DFT results

crystal; symmetry; functional; rigidity modulus [GPa]; E [GPa]; measured
full-Heusler Ru₂TiGe; -; r²SCAN; 133; 339; -
Ba₇LaSi₁₆; #164; r2SCAN+rVV10; 45; 108; -
La₂Sn₂O₅S₂; #139; r²SCAN; 51; 133; -
Nd₂BeO₃; #71; GGA-PBEsol; 95; 239; -
In₆Ga; #14; r²SCAN; 8; 22; -
Mg₁₁N; #164; r²SCAN; 26; 66; -
Ge4O3Se5; P2; r²SCAN; 14; 36; -
RbBiSb; #12; r²SCAN; 7; 18; -
Zr₄SiP₃; #187; GGA-PBEsol; 67; 174; -
BiWSbO6; Pca21; r2SCAN+rVV10; 52; 121; -
Pd₅P₈S₂; #14; r2SCAN+rVV10; 39; 102; -
Na4ZnP2; R-3m; r2SCAN+rVV10; 14; 36; -
α-quartz GeO2; P3121; r²SCAN; 27; 67; "GeO2 (amorphous): Young's modulus 43 GPa; GeO2 (amorphous, vitreous): shear modulus 18.1 GPa (298 K)"
Hg₃Zn₅Se₈; #81; r2SCAN+rVV10; 22; 59; -
Cr3O4; I41/amd; r2SCAN+U; 73; 191; -
Al; P63/mmc; r²SCAN; 41; 108; "Al (Fm-3m): Young's modulus 70 GPa (thin rod); Al (fcc, Fm-3m): shear modulus 26.1 GPa (polycrystal)"